DFT results

r²SCAN on r²SCAN+rVV10 geometries gives a surface Cu atom (bonded to 9 Cu, and to Ti of the adsorbate; 0.1 Å above the adsorbate-free surface's top heavy atom) beside intact adsorbed Ti(NMe2)4 on clean (111) surface of copper (adsorption density 0.67 nm⁻²) a ground-state partial charge on Cu from Bader analysis of -0.05 e and a Bader charge on Cu in the core-hole state, including the charge of the hole of 0.44 e.